Calculated properties

* amorphous InGaZnO4 cooled from the melt at 270 K/ps, O atom (bonded to 1 In, 1 Ga and 1 Zn; 3.74 Å from the defect) at an O vacancy (charge +2; the missing O was bonded to 2 In and 1 Zn; nearest metals Zn at 2.0 Å, In at 2.0 Å, In at 2.6 Å, Ga at 3.1 Å and Ga at 3.2 Å): DFT (r2SCAN) (remark: not checked against measurements; a learned potential made the glass; without the cell's charged background, about 0.2 eV higher per unit of positive charge; with the core hole its sign may differ) initial-state contribution to the O 1s binding energy shift from the average over O atoms in the defect-free film -0.17 eV, O 1s binding energy shift without final-state effects, relative to the same atom in the absence of the defect 0.08 eV